Calculated properties

chlorinated rutile TiO2(110), with 2.6 terminal Cl and 2.6 bridging Cl per nm², surface Cl atom (bonded to Cl and Ti; 0.2 Å above the adsorbate-free surface's top heavy atom) beside reacted F2 (split into 2 × F (on Ti)), coverage 0.87 per nm² | r2SCAN+rVV10 (remark: other products may be lower) | d(Cl–Cl) 2.11 Å | bonded Cl–Ti distance 2.93 Å